| Crystal | Case | Theory | Remark | Charge-state transition level (+/2+) under the CBM [eV] | Charge-state transition level (0/+) under the CBM [eV] | Charge-state transition level (+/2+) referenced to the VBM [eV] | Charge-state transition level (0/+) referenced to the VBM [eV] |
|---|---|---|---|---|---|---|---|
| self-trapped holes (a peroxide at charge +2) in amorphous InGaZnO4 (cooled at 270 K/ps) | on atoms within a few Å of an O site at the top of the valence band, originally bonded to Ga at 1.86 Å, Zn at 1.93 Å, In at 2.09 Å | r2SCAN meta-GGA | a learned potential made the glass; not checked against measurements, and a related check on crystals missed; a single hole may be bound too weakly; one site in one model; the holes would rather be in the valence band | 1.62 | 1.55 | -0.10 | -0.03 |